Calculated properties

Formula  Symmetry  System  Method  Remark  Result
BaPtO3 (barium platinate)  P63/mmc, no. 194  -  HSE06  doubtful  directional harmonic mean hole mass ⟨1/mh*⟩⁻¹ 1.981 mₑ
PbGe2Cl6  C2/m, no. 12  -3% strain along the [100] axis, no transverse cell relaxation  optB88-vdW  -  directional harmonic mean hole mass ⟨1/mh*⟩⁻¹ 2.024 mₑ
ordered Cs0.5Rb0.5NaCdO2  C2, no. 5  +1.2% equibiaxial strain in (001)  r2SCAN  -  directional harmonic mean hole mass ⟨1/mh*⟩⁻¹ 1.474 mₑ; strain energy Es 1.357 meV per atom; mean in-plane stress σ∥ (positive = tensile) 0.918 GPa
ordered Cu2ZnSi0.5Ge0.5S4  C2, no. 5  -  BEEF-vdW  -  directional harmonic mean hole mass ⟨1/mh*⟩⁻¹ 0.758 mₑ
C10H6Se2  P-1, no. 2  -  r2SCAN+D3(BJ)+SOC  -  directional harmonic mean hole mass ⟨1/mh*⟩⁻¹ 2.558 mₑ
LiLa2RuO6  P21/c  +2.4% biaxial strain in the (001) plane  PBEsol  doubtful: the gap is so narrow that the bands may be inverted  directional harmonic mean hole mass ⟨1/mh*⟩⁻¹ 2.221 mₑ
C10H6O2  P-1, no. 2  at 0.5 gigapascals  rVV10  -  directional harmonic mean hole mass ⟨1/mh*⟩⁻¹ 1.502 mₑ
SrHfO3 (strontium hafnium oxide)  Cmcm, no. 63  uniaxial strain ∥ [100]: +2%  PBEsol  -  directional harmonic mean hole mass ⟨1/mh*⟩⁻¹ 2.365 mₑ; strain energy Es 1.834 meV per atom; σ_uniaxial (tensile > 0) 1.569 GPa
ordered Cd0.8Mg0.2S0.2Te0.8  Cm, no. 8  -  PBEsol  -  directional harmonic mean hole mass ⟨1/mh*⟩⁻¹ 0.200 mₑ
Sc3FeO6 (scandium iron oxide)  Cmc21, no. 36  -  PBEsol  not the ground state; doubtful: two programs disagree under PBEsol  directional harmonic mean hole mass ⟨1/mh*⟩⁻¹ 3.572 mₑ
Cs2SnClBr5  I4mm  -  OFR2  doubtful  directional harmonic mean hole mass ⟨1/mh*⟩⁻¹ 1.157 mₑ
BaZn2O3 (barium zinc oxide)  Immm, no. 71  -  HLE16  -  directional harmonic mean hole mass ⟨1/mh*⟩⁻¹ 1.162 mₑ
BiO2 (bismuth tetroxide)  C2/c, no. 15  under biaxial strain of +3% in the (100) plane, other dimensions fixed  optB88-vdW  doubtful  directional harmonic mean hole mass ⟨1/mh*⟩⁻¹ 1.717 mₑ
MgAgCl3 (magnesium silver chloride)  R-3, no. 148  -  MGGAC  doubtful  directional harmonic mean hole mass ⟨1/mh*⟩⁻¹ 3.251 mₑ
KMg4PAs2  P4/mmm, no. 123  at 3 gigapascals  r2SCAN  -  directional harmonic mean hole mass ⟨1/mh*⟩⁻¹ 0.587 mₑ
ordered Cd0.2Hg0.2Zn0.6Se  Imm2, no. 44  +3% equibiaxial strain in (001)  mBJ  -  directional harmonic mean hole mass ⟨1/mh*⟩⁻¹ 0.395 mₑ
CdB2O4 (cadmium metaborate)  I4/m, no. 87  -3.6% strain along the [001] axis, no transverse cell relaxation  rev-vdW-DF2  -  directional harmonic mean hole mass ⟨1/mh*⟩⁻¹ 1.573 mₑ
ilmenite-type zinc tin trioxide  R-3, no. 148  uniaxial strain ∥ [0001]: +1%  LDA  -  directional harmonic mean hole mass ⟨1/mh*⟩⁻¹ 2.025 mₑ
Cs2CaSnO4 (cesium calcium tin oxide)  P-1, no. 2  P-1 configuration  PBEsol  doubtful  directional harmonic mean hole mass ⟨1/mh*⟩⁻¹ 1.152 mₑ
RbLi2BrCl2  Immm, no. 71  uniaxial strain ∥ [010]: +0.8%  r2SCAN  doubtful  directional harmonic mean hole mass ⟨1/mh*⟩⁻¹ 1.539 mₑ
AgSbF4  P4/mmm, no. 123  -  vdW-DF-C09  -  directional harmonic mean hole mass ⟨1/mh*⟩⁻¹ 1.711 mₑ
GaAl2P3 (gallium aluminum phosphide)  Cc, no. 9  +2% strain along the [100] axis, no transverse cell relaxation  EV93  -  directional harmonic mean hole mass ⟨1/mh*⟩⁻¹ 0.349 mₑ
YCO  C2/m, no. 12  -  PBEsol+SOC  -  directional harmonic mean hole mass ⟨1/mh*⟩⁻¹ 2.300 mₑ
BScN2  P-3m1  -  HLE16  -  directional harmonic mean hole mass ⟨1/mh*⟩⁻¹ 0.828 mₑ
InCl3  -  sheet  LDA  doubtful  directional harmonic mean hole mass ⟨1/mh*⟩⁻¹ 1.302 mₑ
Y2SeO6  I-42m, no. 121  under biaxial strain of -3% in the (110) plane, other dimensions fixed  GLLB-SC  doubtful  directional harmonic mean hole mass ⟨1/mh*⟩⁻¹ 1.872 mₑ
HfH2S2  C2/m, no. 12  lattice fixed to that of HfH2Se2  r2SCAN  doubtful  directional harmonic mean hole mass ⟨1/mh*⟩⁻¹ 0.429 mₑ
Li2ZnGeSe4  I-42m, no. 121  lattice fixed to that of Li2ZnGeS4  PBEsol  doubtful  directional harmonic mean hole mass ⟨1/mh*⟩⁻¹ 0.374 mₑ
CuNCO  Cm, no. 8  -  TASK  doubtful  directional harmonic mean hole mass ⟨1/mh*⟩⁻¹ 3.748 mₑ
BNH2  P43212, no. 96  at 2 gigapascals  rVV10  -  directional harmonic mean hole mass ⟨1/mh*⟩⁻¹ 6.011 mₑ
WO3 (tungstic oxide)  P-421m, no. 113  +1% equibiaxial strain in (110)  r2SCAN  doubtful  directional harmonic mean hole mass ⟨1/mh*⟩⁻¹ 1.650 mₑ
ordered GeSe0.25Te0.75  Pm, no. 6  uniaxial strain ∥ [100]: +1.6%  r2SCAN+rVV10  doubtful: the gap is so narrow that the bands may be inverted  directional harmonic mean hole mass ⟨1/mh*⟩⁻¹ 0.127 mₑ